Simulation summary

| Compound | System | Theory | Remark | Net spin on the atom (in its Voronoi cell) [electrons] |
|---|---|---|---|---|
| monoclinic HfO2 | N interstitial next to Ta at the Hf position, charge +1, spin 1/2, about C1 symmetry, nucleus: Hf with 6 O at 2.03 to 2.24 Å and 1 N at 2.20 Å, 2.2 Å from the atom with the most spin | PBEsol on HSE06 geometries | this charge is never the stable one | 0.004 |